DFT results

Co₃In₂P₂ (cobalt indium phosphide) (R-3m)
functional: r²SCAN
density of states within about 0.2 eV of the Fermi level: 0.855 states/eV per atom

hexagonal close-packed lutetium, under 6 GPa
functional: vdW-DF2
density of states within about 0.2 eV of the Fermi level: 1.650 states/eV per atom

intermetallic Co₂TiAg (Pmm2), cell parameters taken from Co₂NiAg
functional: r²SCAN
density of states within about 0.2 eV of the Fermi level: 0.821 states/eV per atom
mean Fermi velocity: 2.703 10⁵ m/s
spin polarisation near the Fermi level: -30.89 %
largest spin moment on one atom: 1.610 μB

brownmillerite-type Sr₂In₂O₅, ε = +1.6% along [100], all other strain components zero
functional: r²SCAN
remark: doubtful
hole mass (harmonic mean over directions): 0.738 m_e

Zr₃HfO₈ (zirconium hafnium oxide) (P-4m2), (001) biaxial strain, ε = -1%
functional: HSE06@PBE
calculated smallest direct gap: 6.263 eV

YScN2 (P-3m1)
functional: GGA-PBEsol
energy of formation: -1.94 eV/atom

InGaN₂ (indium gallium nitride) (P3m1)
functional: DFT-LDA
volume: 13.2 Å³/atom

SrCaTi2O6 (I-42m)
functional: rigid-ion Morse (force field)
volume: 11.7 Å³/atom

CdSiN₂ (P-6m2), cell parameters taken from ZnSiN₂
functional: GGA-PBEsol
density of states within about 0.2 eV of the Fermi level: 0.416 states/eV per atom
mean Fermi velocity: 4.204 10⁵ m/s

Zr₄S₃Se₅ (P3m1)
functional: GGA-PBEsol
remark: doubtful: it includes the strain energy of another functional's geometry
energy of formation: -1.44 eV/atom

HfSTe, sheet
functional: GGA-PBE
lowest optical phonon at the zone centre (negative if imaginary): 86.31 cm⁻¹

SrPbTi₂S₆ (strontium lead titanium sulfide) (P4/mmm), under 1 GPa
functional: PET-MAD-S 1.6 (machine-learned potential)
volume: 21.4 Å³/atom

InGa3Sb4 (Amm2)
functional: r²SCAN+rVV10
remark: doubtful: it includes the strain energy of another functional's geometry
energy of formation: -0.18 eV/atom

MnMoB₂ (manganese molybdenum boride) (I-4m2)
functional: MACE-MPA-0 (machine-learned potential)
elastic constant C44: 205.7 GPa

α-cobalt (P6₃/mmc)
functional: GGA-PBEsol
lattice constant a: 2.454 Å
lattice constant c: 3.963 Å
density: 9.470 g/cm³
mean distance to the nearest neighbour: 2.436 Å
experiment: a = 2.507, c = 4.069 Å (hcp, 298 K), density 8.9 g/cm³ (α, hexagonal)

intermetallic Au₂AgSn (P-6m2)
functional: SevenNet-l3i5 (machine-learned potential)
lowest optical phonon at the zone centre (negative if imaginary): 61.04 cm⁻¹